First-principles data

* reaction Rh(acac)(cod)* → Rh(cyclo[CCH2CH2CHCHCH2CH2CH])(acac)* + H* on Rh(211) precovered with 11.2 H per nm², 1.78 nm² cell, acac: acetylacetonate, cod: 1,5-cyclooctadiene: rev-vdW-DF2 (remark: this method missed its lab check on clean surfaces' barriers; the clean surface was searched harder than the layer; it binds differently on the clean surface) energy of the transition state less that on the clean surface, both relative to the gas 1.20 eV
* reaction ScCp2Cl* → Sc(cyclo[CCHCHCHCH])CpCl* + H* on Al/Sc-terminated Al3Sc(111) precovered with 6.9 Cl per nm², A = 2.03 nm²: rev-vdW-DF2 (remark: this method missed its lab check on clean surfaces' barriers) energy of the transition state less that on the clean surface, both relative to the gas 0.82 eV
* the reaction SiHI2* → SiI2* + H* on Si-terminated Mo3Si(110) precovered with 14.8 F per nm², 1.35 nm² cell: r2SCAN+rVV10//rev-vdW-DF2 (remark: the same calculation in rev-vdW-DF2 missed its lab check on clean surfaces' barriers; the layer has a lower arrangement that the search missed; the surface itself rearranges; the layer rearranges into a higher form than its reference, and a lower one may exist; may include a further rebuilding of the surface) energy of the transition state less that on the clean surface, both relative to the gas 1.47 eV
* reaction Mo(CH2CHCH2)Cp(CO)2* → MoCp(CO)2* + CH2CHCH2* on Mo(321) precovered with 10.8 NH per nm², A = 1.67 nm²: RPBE//rev-vdW-DF2 (remark: the clean surface was searched harder than the layer; only an estimate, as no saddle converged; it binds differently on the clean surface; the clean surface's value is doubtful) energy of the transition state less that on the clean surface, both relative to the gas 4.16 eV
* hydrogen loss from adsorbed (CH3)2NNH2 ((CH3)2NNH2* → CH3N(CH2)NH2* + H*) on the Ir(111) slab carrying 1.9 preadsorbed C5H4Me groups per nm², A = 1.61 nm²: r2SCAN+rVV10//rev-vdW-DF2 (remark: the same calculation in rev-vdW-DF2 missed its lab check on clean surfaces' barriers; the clean surface's cell may differ in width) energy of the transition state less that on the clean surface, both relative to the gas 0.61 eV
* surface reaction O2(a) → 2 O(a) on ruthenium (10-15) precovered with 1.2 dmbd molecules per square nanometre, 1.69 nm² cell, dmbd: 2,3-dimethylbutadiene: r2SCAN+rVV10//rev-vdW-DF2 (remark: the same calculation in rev-vdW-DF2 missed its lab check on clean surfaces' barriers; the clean surface's value is doubtful; the clean surface's cell may differ in width) energy of the transition state less that on the clean surface, both relative to the gas -0.05 eV
* the reaction AlH3(N(CH3)3)* → AlH3* + N(CH3)3* on Al-terminated Al3Ti(110) precovered with 15.0 F per nm², 1.4 nm² cell: RPBE//rev-vdW-DF2 (remark: the surface itself rearranges; counts from the reactant's rearranged layer; may include a further rebuilding of the surface; it binds differently on the clean surface) energy of the transition state less that on the clean surface, both relative to the gas 1.53 eV
* the reaction Si3H8* → SiH3SiHSiH3* + H* on Si-terminated tetragonal WSi2(112) precovered with 12.9 O per nm², 1.24 nm² cell: optB88-vdW//rev-vdW-DF2 (remark: the same calculation in rev-vdW-DF2 missed its lab check on clean surfaces' barriers; the surface itself rearranges; may include a further rebuilding of the surface; it binds differently on the clean surface) energy of the transition state less that on the clean surface, both relative to the gas 0.59 eV
* dissociation of adsorbed SiH3CH3 into SiH2CH3* and H* on Si-terminated MoSi2(112) (tetragonal phase) bearing 4.0 PF3 per nm², A = 1.24 nm²: optB88-vdW//rev-vdW-DF2 (remark: the same calculation in rev-vdW-DF2 missed its lab check on clean surfaces' barriers; the layer has a lower arrangement that the search missed; the surface itself rearranges; counts from the reactant's rearranged layer; the top may be too high, as its layer is in a higher form than the reactant's; the search may have missed a lower arrangement of the layer; only an estimate, as no saddle converged; it binds differently on the clean surface) energy of the transition state less that on the clean surface, both relative to the gas 0.38 eV
* SiF4* dissociation to SiF3* + F* on the Ru/Si termination of CsCl-type RuSi(110), F-precovered at 12.3 nm⁻², A = 0.97 nm²: r2SCAN+rVV10//rev-vdW-DF2 (remark: the same calculation in rev-vdW-DF2 missed its lab check on clean surfaces' barriers; the layer has a lower arrangement that the search missed; the surface itself rearranges; counts from the reactant's rearranged layer; may include a further rebuilding of the surface; it binds differently on the clean surface) energy of the transition state less that on the clean surface, both relative to the gas 0.87 eV
* the reaction Co(tmeda)Cl2* → Co(tmeda)Cl* + Cl* on Co/Si-terminated CoSi(100) precovered with 5.1 CH3 per nm², 1.56 nm² cell, tmeda: tetramethylethylenediamine: optB88-vdW//rev-vdW-DF2 (remark: the same calculation in rev-vdW-DF2 missed its lab check on clean surfaces' barriers; the barrier may be too high, as the path starts above the reactants' lowest state; the clean surface was searched harder than the layer; it binds differently on the clean surface) energy of the transition state less that on the clean surface, both relative to the gas 2.16 eV
* reaction Ru(C6H6)(chd)* → Ru(cyclo[CCHCHCHCHCH])(chd)* + H* on Al-terminated RuAl(100) precovered with 6.2 CH3 per nm², 1.61 nm² cell, chd: 1,3-cyclohexadiene: r2SCAN+rVV10//rev-vdW-DF2 (remark: the same calculation in rev-vdW-DF2 missed its lab check on clean surfaces' barriers; the barrier may be too high, as the path starts above the reactants' lowest state; it binds differently on the clean surface) energy of the transition state less that on the clean surface, both relative to the gas 1.15 eV